{"formula": "Ruddlesden-Popper phase Sr₃Ti₂O₇ with 1 La-for-Sr and 1 Sc-for-Ti substitutions per 2 formula units", "case": "lowest arrangement found, stress-free, space group P1, the ideal Ruddlesden-Popper cell's axes a ≤ b, single domain at 0 K and fixed strain", "xc": "r²SCAN+rVV10 with PBEsol's Born charges and ε∞", "remark": "this method missed its lab check; seems to include a switch that may be irreversible; the cell is polar, so this may be a frozen ferroelectric's response", "dielectric constant along a between fields of ±1 MV/cm": 101, "induced polarization along the a axis at 1 MV/cm for the stiffer field polarity [μC/cm2]": 6.48, "energy storage density (ESD) at 1 MV/cm in the stiffer of the ±a directions [J/cm³]": 3.00, "a-axis polarisation induced by a field of 1 MV/cm in the more polarisable sense [μC/cm2]": 11.25, "capacitive energy density at an a-axis electric field of 1 MV/cm with the softer polarity [J/cm³]": 3.09}